Simulation summary

Crystal; Symmetry; Theory; Formation energy [eV per atom]
Hf₄MnSb₂; I4/mcm; r2SCAN; -0.47
Ru4Al3Si; P4/mmm; r2SCAN; -0.74
KAgPtF6; P-31c; r2SCAN; -1.88
Cs₃Ag₂BaBr₉; P-3m1; r2SCAN+rVV10; -1.44
VSiAs; P4/nmm; r2SCAN; -0.46
V2Pd9Al; P4/mmm; r2SCAN; -0.40
BaSr3In3; R-3m; r2SCAN; -0.45
LuAg2; I4/mmm; r2SCAN; -0.31
CeIn₂GaCl₆; P2₁/c; r2SCAN+U; -1.58
YScZnIn; F-43m; r2SCAN; -0.47
GaGeBr₃; Cmcm; r2SCAN+rVV10; -0.53
Zr₄AuZn; P4/mmm; r2SCAN; -0.33
Mn₃GeC; I4/mcm; r2SCAN; -0.12
K₂LaSbTe₄; P2/m; r2SCAN+rVV10; -1.16
Ti4Ta2Nb5; P-1; r2SCAN; 0.04
La₈Ge₅Se; I-4; r2SCAN; -1.12
MnNi2Pd8; C2/m; r2SCAN; -0.12
Cs₄(O₂)₆Br; Im-3; r2SCAN; -0.72
SrRu₂Ge₂; Fddd; r2SCAN; -0.55
Na₄Al₃Ta(PO₄)₆; P1; r2SCAN; -2.72
Ce₂Rh₂Tl; P4/mbm; r2SCAN; -0.73
C₉H₄N₂O₄Pb; P2₁/c; r2SCAN+rVV10; -0.44
CuZnSi₄O₁₀; P4/ncc; r2SCAN; -2.50
CaLaAsTe; R3m; r2SCAN+rVV10; -1.83
Cs3V4O8(TeO3)2Cl; Pnnm; r2SCAN+U; -2.13
C₁₂H₁₄Br₂I₄N₂Pb; P2₁/c; r2SCAN+rVV10; -0.16
Ba₅Au₄In; P4/mmm; r2SCAN; -0.71
K₃PmTb₂Se₆; C2/m; r2SCAN+rVV10; -2.05
Cr₂NiRh₉; P4/mmm; r2SCAN; -0.10
CsK₂Sn₂Br₇; Imm2; r2SCAN+rVV10; -1.40
RbGeAs; R3m; r2SCAN+rVV10; -0.38
KCdFe2Br8; C2/m; r2SCAN+U+rVV10; -0.94